First-principles data

## white tin (elemental tin)
DFT-r2SCAN results
resistivity times mean free path, ρλ (in the basal plane): 8.360 10⁻¹⁶ Ω m²
resistivity times mean free path, ρλ (along c): 9.510 10⁻¹⁶ Ω m²

## AsRhF6 (space group R-3, no. 148)
SevenNet-0 (machine-learned potential) results
formation energy: -1.71 eV per atom

## PtAg5 (space group P4/mmm, no. 123)
DFT-PBEsol results
resistivity from phonons at 300 K (in the basal plane): 2.644 μΩ cm
resistivity from phonons at 300 K (along c): 3.208 μΩ cm
electron-phonon coupling constant λ: 0.150
electrons' mean free path at 300 K: 36.39 nm

## ordered Cs0.5Li0.5CuBr2 (space group I222, no. 23)
DFT-PBEsol results
volume: 30.9 Å³ per atom

## ZrNb5N6 (space group R32, no. 155)
DFT-PBEsol results
volume: 10.9 Å³ per atom

## BaSr2S3 (space group P-3m1)
HSE06+BSE results
refractive index at 589 nm with excitons: 2.391

## AgCuF6 (space group R-3, no. 148)
DFT-HSE06 results
formation energy: -1.19 eV per atom

## Li2PbF6 (space group P-31m)
DFT-PBEsol results
lowest optical phonon at the zone centre (negative if imaginary): 130.4 cm⁻¹
mean electronic relative permittivity: 2.613
long-wavelength refractive index (mean over directions): 1.616
birefringence (extraordinary less ordinary index): 0.006

## Ba3Ca (space group Pmm2)
DFT-PBEsol results
remark: doubtful
resistivity at 300 K: 111.0 μΩ cm

## zirconium orthogermanate (space group Pmn21, no. 31), using the TiGeO4 cell parameters
r²SCAN+D3(BJ) results
calculated band gap: 3.36 eV

## RbCdIrCl6 (space group P312)
DFT-PBEsol results
remark: doubtful
hole mass (harmonic mean over directions): 2.664 m_e

## VRuNiAu (space group Pmmm, no. 47), using the VRuPtAu cell parameters
DFT (LDA) results
density of states within about 0.2 eV of the Fermi level: 0.940 states/eV per atom
mean Fermi velocity: 2.208 10⁵ m/s
spin polarisation near the Fermi level: 44.93 %
largest spin moment on one atom: 0.499 μB